Simulation summary

VTaO4 (space group I-4m2), spins ferromagnetic by DFT (LDA) => net spin moment 0.32 μB/atom
Pt3Co2Rh (space group P4/mmm), +0.5% uniaxial strain along [100] by DFT (PBE) => net spin moment 0.80 μB/atom
Al3V3P8 (space group R3) by DFT (PBEsol) => net spin moment 0.57 μB/atom
VWS2Se2 (space group P3m1), +1% biaxial strain in the (0001) plane by DFT (LDA) => net spin moment 0.08 μB/atom
VSe2 (vanadium diselenide), two-dimensional crystal, +0.5% uniaxial strain along a shortest lattice vector by DFT (PBEsol) (remark: not the ground state; doubtful) => net spin moment 0.09 μB/atom
MgMnBi (space group F-43m) by PW91 => net spin moment 1.23 μB/atom
CdCl2-type nickel chloride, at 3 GPa by DFT (LDA) => net spin moment 0.67 μB/atom
CoScNa2F7 (space group C2/m) by DFT (r2SCAN) => net spin moment 0.00 μB/atom
LiCr3O8 (space group Pnnm) by DFT (PBEsol) (remark: not the ground state) => net spin moment 0.25 μB/atom
IrFe2OsTa4 (space group R-3m) by DFT (PBEsol) => net spin moment 0.43 μB/atom
Ti2CoO4 (space group Fd-3m) by PBE+U => net spin moment 0.19 μB/atom
V2FeNaO7 (space group P2/c) by DFT (r2SCAN) => net spin moment 0.00 μB/atom
Fe2Rb2CsF9 (space group P6_3/mmc) by DFT (r2SCAN) => net spin moment 0.71 μB/atom
FePt (iron platinum) (space group Pm-3m), on the lattice of FeNi by DFT (r2SCAN) => net spin moment 1.69 μB/atom; vs lab value: unstrained FePt (L1_0, P4/mmm): saturation moment per atom = 1.7 μB (approximate value, magnetometry)
MnMg4Ca (space group P-6m2) by revPBE => net spin moment 0.68 μB/atom
wüstite (iron(II) oxide), +2.4% biaxial strain in the (111) plane by WC => net spin moment 2.00 μB/atom